Simulation summary

- CdPb5SeTe5 (space group #156): r²SCAN hole effective mass (harmonic mean over directions) 0.207 m0
- Zr2Al2BaO8 (space group #147): LDA+U hole effective mass (harmonic mean over directions) 4.517 m0
- Te2SeSO8 (space group Cm), +1% uniaxial strain along [010]: TASK hole effective mass (harmonic mean over directions) 3.526 m0
- Mg4CdS3Te2 (space group #44): SCAN hole effective mass (harmonic mean over directions) 0.591 m0
- Zn2RbI5 (space group #5): AM05 hole effective mass (harmonic mean over directions) 1.139 m0
- SrPbHf2O6 (space group P4/mmm): MS2 (remark: doubtful) hole effective mass (harmonic mean over directions) 1.501 m0
- K4BeAsP (space group R3m): SCAN (remark: doubtful) hole effective mass (harmonic mean over directions) 2.712 m0
- Sn4LiKCl10 (space group #97), at 3 GPa: GGA-PBEsol hole effective mass (harmonic mean over directions) 0.927 m0
- C10H15N3O8 (space group #1): DFT-LDA (remark: doubtful) hole effective mass (harmonic mean over directions) 3.247 m0
- Al6Te2Se3S (space group #156), biaxially strained by -1% in the (0001) plane: TM hole effective mass (harmonic mean over directions) 0.329 m0
- ScHSSe (space group #36): MN15-L hole effective mass (harmonic mean over directions) 0.555 m0, median of the optical transition energies 5.876 eV
- Fe2MgSr3O9 (space group #164): SOGGA11 hole effective mass (harmonic mean over directions) 1.341 m0, largest single-site spin moment (m_max) 2.169 μB